At the r2SCAN meta-GGA level, Mo5V4(100) surface (space group #139) (9.1 Å thick film) shows a mean nearest-neighbor separation of 2.571 Å, a z_max − z_min of the slab's atomic positions of 7.673 Å and a shortest interatomic contact of 2.486 Å.
According to r2SCAN meta-GGA, Cu3NiPt2(001) surface (space group #141) (22.0 Å thick film) has a mean nearest-neighbor separation of 2.560 Å, a z_max − z_min of the slab's atomic positions of 20.09 Å and a shortest interatomic contact of 2.533 Å.